DFT results

r2SCAN+U gives Ca3Mo2Si3O12 (space group Ia-3d) an rms vibrational amplitude of calcium along a single axis at T = 298 K of 0.078 Å, an rms vibrational amplitude of molybdenum along a single axis at T = 298 K of 0.057 Å, an rms vibrational amplitude of silicon along a single axis at T = 298 K of 0.059 Å and an rms vibrational amplitude of oxygen along a single axis at T = 298 K of 0.074 Å.

r2SCAN+rVV10 gives SrSnSe3 (space group Pnma) an rms vibrational amplitude of strontium along a single axis at T = 298 K of 0.110 Å, an rms vibrational amplitude of tin along a single axis at T = 298 K of 0.096 Å and an rms vibrational amplitude of selenium along a single axis at T = 298 K of 0.098 Å.

r2SCAN+rVV10 gives ordered Sr0.5Ca0.5S (space group P4/nmm) an rms vibrational amplitude of strontium along a single axis at T = 298 K of 0.086 Å, an rms vibrational amplitude of calcium along a single axis at T = 298 K of 0.095 Å and an rms vibrational amplitude of sulfur along a single axis at T = 298 K of 0.090 Å.

r2SCAN meta-GGA predicts that Ca2Si9B36C (space group Cm) has an rms vibrational amplitude of calcium along a single axis at T = 298 K of 0.075 Å, an rms vibrational amplitude of silicon along a single axis at T = 298 K of 0.061 Å, an rms vibrational amplitude of boron along a single axis at T = 298 K of 0.062 Å and an rms vibrational amplitude of carbon along a single axis at T = 298 K of 0.057 Å.

r2SCAN meta-GGA predicts that KCuF3 (space group P4/mbm) has an rms vibrational amplitude of potassium along a single axis at T = 298 K of 0.123 Å, an rms vibrational amplitude of copper along a single axis at T = 298 K of 0.083 Å and an rms vibrational amplitude of fluorine along a single axis at T = 298 K of 0.127 Å.

r2SCAN meta-GGA predicts that Sc6Ru7Al16 (space group Fm-3m) has an rms vibrational amplitude of scandium along a single axis at T = 298 K of 0.084 Å, an rms vibrational amplitude of ruthenium along a single axis at T = 298 K of 0.068 Å and an rms vibrational amplitude of aluminum along a single axis at T = 298 K of 0.075 Å.

r2SCAN meta-GGA gives Mn2GaGe (space group I4mm) an rms vibrational amplitude of manganese along a single axis at T = 298 K of 0.080 Å, an rms vibrational amplitude of gallium along a single axis at T = 298 K of 0.088 Å and an rms vibrational amplitude of germanium along a single axis at T = 298 K of 0.086 Å.

r2SCAN meta-GGA gives SrAgSeF (space group P4/nmm) an rms vibrational amplitude of silver along a single axis at T = 298 K of 0.146 Å, an rms vibrational amplitude of strontium along a single axis at T = 298 K of 0.096 Å, an rms vibrational amplitude of selenium along a single axis at T = 298 K of 0.100 Å and an rms vibrational amplitude of fluorine along a single axis at T = 298 K of 0.105 Å.